With rev-vdW-DF2, we obtain for the reaction Rh(hfac)(CO)2* → Rh(CO)2* + hfac* on Rh(111) precovered with 10.2 Si per nm² (1.57 nm² cell, hfac: hexafluoroacetylacetonate) (remark: this method missed its lab check on clean surfaces' barriers; it binds differently on the clean surface) a ΔΔE_TS (covered − clean, each vs. gas phase) of -0.23 eV.
With HSE06 (relaxed in HSE06), we obtain for interstitial O<sub>2</sub> in amorphous Ga-Zn-O (Ga:Zn = 5:1) (next to a void, where at charge 0 it settles as triplet-state O<sub>2</sub>, both O atoms lacking metal bonds, Fermi level at the bottom of the conduction band, O<sub>2</sub> gas as the reference state) (remark: a learned potential made the glass; not checked against measurements, and a related check on crystals missed; without dispersion; one site in one model) an energy required to form the defect in charge state 0 of 1.19 eV and an energy required to form the defect in charge state -2 of -0.92 eV.
Calculations on a free-standing (010) nanofilm (thickness 0.37 nm) of orthorhombic Ni<sub>2</sub>Si (dinickel silicide) (#62) (2-monolayer film, J ∥ [001], 300 K) with r2SCAN meta-GGA (remark: not checked against measurements) yield a ballistic conductance per unit width at E − E<sub>F</sub> = -0.2 eV of 5.12 G₀/nm, a ballistic conductance per unit width at E − E<sub>F</sub> = -0.1 eV of 4.86 G₀/nm, a ballistic conductance per unit width at E − E<sub>F</sub> = +0.1 eV of 5.11 G₀/nm and a ballistic conductance per unit width at E − E<sub>F</sub> = +0.2 eV of 4.32 G₀/nm.
Calculations on a surface Co atom (bonded to 9 Co, and to F of the adsorbate; level with the adsorbate-free surface's top heavy atom; one of 7 alike) beside the adsorbed product of the step WF6 → WF5* + F* on pristine cobalt (0001) substrate (adsorbate coverage of 1.19 per nm²) with r2SCAN on r2SCAN+rVV10 geometries (remark: the product may have lower forms) yield a ground-state Bader charge of Co of 0.21 e, a Bader charge of Co with the core hole (hole charge included) of 0.07 e, a Co local magnetic moment (spin part, ground state) of 1.95 μB, a local spin magnetic moment on Co in the core-hole state of 0.60 μB and a peak-to-peak variation of the initial-state cobalt 2p3/2 shift among like atoms of 0.06 eV.